Calculated properties

MgCdSn₂Sb₄ in I-4, no. 82
functional: HSE06 hybrid DFT
calculated E_gap: 0.56 eV

SiC2N4 in Pn-3m, +3% biaxial strain in the (001) plane, other dimensions held
functional: DSH
remark: doubtful: the step to a band edge, which was taken from another method's bands, may not hold here
calculated E_gap: 7.47 eV

Hf₂Zr₂SSe₇ in P3m1, no. 156, (0001) in-plane biaxial strain of -1.5%
functional: HSE06 hybrid DFT
calculated E_gap: 0.75 eV

Tl₂ZnF₄ in I4/mmm, no. 139, (001) in-plane biaxial strain of +2%
functional: HSE06 hybrid DFT
calculated E_gap: 4.99 eV

TiNiCo2 in P4/mmm, at 2.5 GPa
functional: WC
calculated E_gap: 0.00 eV

Ag₂ZnAlTe₄ in C2, no. 5
functional: HSE06 hybrid DFT
calculated E_gap: 0.00 eV

CoRuP₂ in P2₁/m, no. 11, -0.5% [010] uniaxial strain
functional: r2SCAN meta-GGA
calculated E_gap: 0.00 eV

Ba₂YLuAu₂Te₆ in C2/m, no. 12
functional: HSE06 hybrid DFT
calculated E_gap: 1.13 eV

VPd₂Ge in I4/mmm, no. 139
functional: OFR2
remark: not the ground state
calculated E_gap: 0.00 eV

TaCr₂Co₅ in Cmmm, no. 65
functional: DFT (PBEsol)
calculated E_gap: 0.00 eV

TiNiAl₆ in C2/m, no. 12, C2/m chemical order, 83% hetero-pairs
functional: PBEsol+DMFT
calculated E_gap: 0.00 eV

In₄Al₂P₅As in P3m1, no. 156, (0001) in-plane biaxial strain of +0.8%
functional: HSEsol
calculated E_gap: 1.47 eV

NbW₇ in P4/mmm, no. 123, pressurized to 4 GPa
functional: HISS+SOC
calculated E_gap: 0.00 eV

CuZr in Pm-3m
functional: rev-vdW-DF2
calculated E_gap: 0.00 eV

ScInO₃ in P2/m, no. 10, constrained to the GaInO₃ lattice
functional: HSE06 hybrid DFT
calculated E_gap: 2.98 eV

Sr₂Pt₃LiAs₄ in P-4m2, no. 115, constrained to the Sr₂Pt₃LiSb₄ lattice
functional: HSE06 hybrid DFT
calculated E_gap: 0.00 eV